{"compound": "In₇S₁₀", "space_group": "R32", "system": "temperature: 300 K", "method": "r2SCAN+rVV10", "percentage ratio of third-order to harmonic forces under classical thermal sampling": 19, "% of heat-carrying phonon scattering from 4ph processes": 17, "percentage of κ_lat carried by phonon coherences": 14}
{"compound": "ZnGa₂SiAs₄", "space_group": "I4̄2m", "method": "DFT (r2SCAN)", "remark": "signs depend on the cell's orientation", "piezoelectric strain constant d14 [pC/N]": 2.3, "piezoelectric strain constant d36 [pC/N]": 3.2}
{"compound": "SrMgSi", "space_group": "Pnma", "method": "DFT (r2SCAN)", "root mean square displacement (RMSD) of Si along the crystallographic a axis at 298 K [Å]": 0.092, "u_rms(Si) along b at 298 K [Å]": 0.085, "root mean square atomic displacement (Si, ∥ c, 298 K) [Å]": 0.100}
{"compound": "Cu2InGaO4", "space_group": "P-3m1", "method": "r2SCAN + SOC", "remark": "The undoped crystal's own electrons and holes change the coefficient by 10 μV/K or more up to 10¹⁸ per cm³ at 600 K and up to 10¹⁹ at 900 K, and the second set's often at heavier doping and lower temperature too. Those values, of which some even have their sign reversed, hang on the gap, and on giving electrons and holes the same relaxation time. r2SCAN usually makes a gap too narrow. HSE06 gives these bands a gap of 1.86 eV", "ni at 600 K [cm⁻³]": 1.1e+17, "ni at 900 K [cm⁻³]": 2.5e+18}
{"compound": "B-phase VO₂", "experiment": "VO2 (low-temperature phase, P21/c): highest zone-centre phonon = 710 cm⁻¹ (infrared-active, E perpendicular to a_m, infrared spectroscopy)", "method": "r2SCAN+U", "remark": "has imaginary modes; without LO-TO splitting", "top zone-centre optical mode [cm⁻¹]": 913}
{"compound": "Mg₂CdTe₃", "space_group": "Cc", "method": "DFT (r2SCAN)", "temperature derivative of the conduction band minimum energy at 300 K without thermal expansion [meV/K]": -0.29, "conduction band edge shift due to zero-point motion in a fixed cell [meV]": -33, "CBM renormalization at 300 K without thermal expansion [meV]": -103}
{"compound": "Bi12SiO20", "space_group": "I23", "method": "DFT (r2SCAN)", "remark": "signs depend on the cell's orientation", "electrooptic constant r41 [pm/V]": 3.37}
{"compound": "D011 NiAl₃", "method": "DFT (r2SCAN)", "maximum phonon frequency [cm⁻¹]": 422, "mean vibrational frequency [cm⁻¹]": 246, "Debye temperature from the mean phonon frequency [K]": 472, "largest gap in the phonon spectrum [cm⁻¹]": 0, "zero-point energy (ZPE) [meV per atom]": 45.7, "mass-specific isochoric heat capacity at 298 K [J g⁻¹ K⁻¹]": 0.630}
{"compound": "alpha-quartz-type BeF₂", "method": "DFT (r2SCAN)", "frequency of the strongest Raman-active phonon [cm⁻¹]": 180, "integrated intensity of the strongest Raman line as a percentage of the total": 38, "scattering efficiency of the strongest Raman line [×10⁻⁹ per cm per sr]": 4.4, "total Raman scattering efficiency [×10⁻⁹ per cm per sr]": 12, "isotropic average of the electronic dielectric tensor": 1.80}
{"compound": "ZnInGaO₄", "space_group": "R3m", "system": "temperature: 300 K", "method": "DFT (r2SCAN)", "κph [W/m·K]": 22, "lattice thermal conductivity without isotope scattering [W/m·K]": 23, "phonon thermal conductivity κph in grains of size 100 nm [W/m·K]": 10, "lattice thermal diffusivity αL [mm²/s]": 8.1, "isochoric volumetric heat capacity [MJ/(m³ K)]": 2.77, "heat-capacity-weighted relative anharmonic linewidth (% of phonon frequency)": 1.4}
{"compound": "CdGaSbSe", "space_group": "R3m", "system": "at 600 K", "method": "r2SCAN+rVV10", "κph [W/m·K]": 3.7, "lattice thermal conductivity without isotope scattering [W/m·K]": 3.7, "phonon thermal conductivity κph in grains of size 100 nm [W/m·K]": 2.3, "lattice thermal diffusivity αL [mm²/s]": 2.6, "isochoric volumetric heat capacity [MJ/(m³ K)]": 1.44, "heat-capacity-weighted relative anharmonic linewidth (% of phonon frequency)": 3.5}
{"compound": "RuAsP", "space_group": "P2/m", "method": "DFT (r2SCAN)", "average second-order on-site IFC of Ru atoms [N/m]": 305, "average second-order on-site IFC of As atoms [N/m]": 249, "average second-order on-site IFC of P atoms [N/m]": 195}
{"compound": "D88 Ti₅Si₃", "method": "DFT (r2SCAN)", "electron-phonon coupling parameter λep": 0.26, "proportion of the total e-ph coupling strength λ carried by the three lowest-lying branches [%]": 16, "superconducting critical temperature Tc [K]": 0.00, "anisotropic superconducting transition temperature [K]": 0.00, "phonon-enhanced Sommerfeld coefficient [mJ/(K² mol of formula units)]": 11, "total density of states at EF (spin up + spin down) [per eV per atom]": 0.46}
{"compound": "BaSr2CaSb2O", "space_group": "I4mm", "method": "r2SCAN + SOC", "remark": "The undoped crystal's own electrons and holes change the coefficient by 10 μV/K or more up to 10¹⁸ per cm³ at 900 K, and the second set's often at heavier doping and lower temperature too. Those values hang on the gap, and on giving electrons and holes the same relaxation time. r2SCAN usually makes a gap too narrow. HSE06 gives these bands a gap of 1.27 eV", "undoped a-axis Seebeck coefficient at 600 K [uV/K]": -141, "undoped a-axis Seebeck coefficient at 900 K [uV/K]": -142, "intrinsic Scc(600 K) [uV/K]": -878, "intrinsic Scc(900 K) [uV/K]": -590}
{"compound": "NdBi2O4Br", "space_group": "P4/mmm", "system": "at 600 K", "method": "DFT (r2SCAN)", "κph [W/m·K]": 2.9, "lattice thermal conductivity without isotope scattering [W/m·K]": 2.9, "phonon thermal conductivity κph in grains of size 100 nm [W/m·K]": 2.4, "lattice thermal diffusivity αL [mm²/s]": 1.3, "isochoric volumetric heat capacity [MJ/(m³ K)]": 2.19, "heat-capacity-weighted relative anharmonic linewidth (% of phonon frequency)": 7.0}
{"compound": "Ag₂MgSiS₄", "space_group": "I4̄2m", "method": "DFT (r2SCAN)", "NLO coefficient d_powder [pm/V]": 2.20, "largest nonlinear optical coefficient d with fundamental and second harmonic polarised in the same direction [pm/V]": 3.01, "nonlinear optical Miller delta δM [pm/V]": 0.028}